Computed values

Calculations on the MgTaPt₂(110) surface in P4/mmm (12.1-Å-thick slab) with r2SCAN yield a work function of 4.50 eV.
Calculations on the La₃P₂S(112̄0) surface in P3̄m1 (8.4-Å-thick slab) with HSE06 yield a work function of 2.66 eV.
With HSE06, we obtain for the (100) surface of Ti3CN2 in P4/nmm (4.5 Å film) (remark: doubtful) a work function of 3.39 eV.
With HSE06, we obtain for the Sr₂TaO₄(100) surface in I4/mmm (8.0-Å-thick slab) a work function of 2.75 eV.
With MS-PBEl, we obtain for the CeAl₂Ge₂(112̄0) surface in P3̄m1 (8.5-Å-thick slab) (remark: doubtful) a work function of 3.69 eV.
With GAM, we obtain for the AgCu₅Zn₄(110) surface in P4/mmm (4.2-Å-thick slab) (remark: doubtful: the cells may differ in a second way, such as a distortion that only some of them made, so their differences needn't come from the stated change) a work function of 4.25 eV.
Calculations on the Nb₂W₅(0001) surface in R3̄m (19.3-Å-thick slab) with PBEsol yield a work function of 4.31 eV.
Calculations on the PtCu(001) surface in I4₁/amd (15.2-Å-thick slab) with r2SCAN yield a work function of 5.40 eV.